hexagonal NbSi₂ by PBEsol (remark: not checked against measurements) => ρλ along the a axis at constant λ 19.8 ×10⁻¹⁶ Ω m², product of bulk resistivity and electron mean free path for current along c, with constant mean free path 18.9 ×10⁻¹⁶ Ω m², directionally averaged resistivity–mean free path product, constant-λ approximation 19.5 ×10⁻¹⁶ Ω m²
Ni₁₃Ga₉ (space group C2/m), r2SCAN structure, axes b < c < a by PBEsol => ratio λ/⟨σ⟩ of mean free path to direction-averaged conductivity (constant λ) 16.3 ×10⁻¹⁶ Ω m²
Au₃In₂ (space group P3̄m1), r2SCAN structure by r²SCAN (remark: the lattice has imaginary phonons at 295 K in one or more functionals) => ρλ along the a axis at constant λ 11.9 ×10⁻¹⁶ Ω m², product of bulk resistivity and electron mean free path for current along c, with constant mean free path 15.2 ×10⁻¹⁶ Ω m², ratio λ/⟨σ⟩ of mean free path to direction-averaged conductivity (constant λ) 12.9 ×10⁻¹⁶ Ω m²
Ir₂P (space group Fm3̄m), r2SCAN structure by r²SCAN (remark: the lattice has imaginary phonons at 295 K in one or more functionals) => ρ₀λ product (constant mean free path approximation) 9.19 ×10⁻¹⁶ Ω m²
TiCu₂P (space group I4₁/amd), r2SCAN structure by PBEsol => ρλ along the a axis at constant λ 15.2 ×10⁻¹⁶ Ω m², product of bulk resistivity and electron mean free path for current along c, with constant mean free path 22.8 ×10⁻¹⁶ Ω m², ratio λ/⟨σ⟩ of mean free path to direction-averaged conductivity (constant λ) 17.1 ×10⁻¹⁶ Ω m²
MoB-type WB, r2SCAN structure by r2SCAN + spin-orbit coupling => ρλ along the a axis at constant λ 9.60 ×10⁻¹⁶ Ω m², product of bulk resistivity and electron mean free path for current along c, with constant mean free path 14.7 ×10⁻¹⁶ Ω m², ratio λ/⟨σ⟩ of mean free path to direction-averaged conductivity (constant λ) 10.8 ×10⁻¹⁶ Ω m²
Ti₂TlC MAX phase, r2SCAN structure by LAK => ρλ along the a axis at constant λ 15.2 ×10⁻¹⁶ Ω m², product of bulk resistivity and electron mean free path for current along c, with constant mean free path 71.5 ×10⁻¹⁶ Ω m², ratio λ/⟨σ⟩ of mean free path to direction-averaged conductivity (constant λ) 20.6 ×10⁻¹⁶ Ω m²
ScAlGe (space group Cmcm), r2SCAN structure, axes a < c < b by r²SCAN => ρλ along the a axis at constant λ 14.1 ×10⁻¹⁶ Ω m², b-axis ρ₀λ figure of merit in the constant-mean-free-path approximation 25.1 ×10⁻¹⁶ Ω m², product of bulk resistivity and electron mean free path for current along c, with constant mean free path 23.3 ×10⁻¹⁶ Ω m², ratio λ/⟨σ⟩ of mean free path to direction-averaged conductivity (constant λ) 19.5 ×10⁻¹⁶ Ω m²
HfCu₂P₂ (space group P3̄m1), r2SCAN structure by LAK => ρλ along the a axis at constant λ 60.6 ×10⁻¹⁶ Ω m², product of bulk resistivity and electron mean free path for current along c, with constant mean free path 41.0 ×10⁻¹⁶ Ω m², ratio λ/⟨σ⟩ of mean free path to direction-averaged conductivity (constant λ) 52.2 ×10⁻¹⁶ Ω m²
Mo₃Ir (space group Pm3̄n) by LAK (remark: not checked against measurements; the lattice has imaginary phonons at 295 K in one or more functionals) => ρ₀λ product (constant mean free path approximation) 10.1 ×10⁻¹⁶ Ω m²
La₅Ru₃Al₂ (space group I2₁3), r2SCAN structure by PBEsol => ρ₀λ product (constant mean free path approximation) 33.0 ×10⁻¹⁶ Ω m²
Ba₇Al₄Ge₉ (space group Fmm2), r2SCAN structure, axes c < a < b by r2SCAN + spin-orbit coupling => ρλ along the a axis at constant λ 121 ×10⁻¹⁶ Ω m², b-axis ρ₀λ figure of merit in the constant-mean-free-path approximation 110 ×10⁻¹⁶ Ω m², product of bulk resistivity and electron mean free path for current along c, with constant mean free path 32.8 ×10⁻¹⁶ Ω m², ratio λ/⟨σ⟩ of mean free path to direction-averaged conductivity (constant λ) 62.7 ×10⁻¹⁶ Ω m²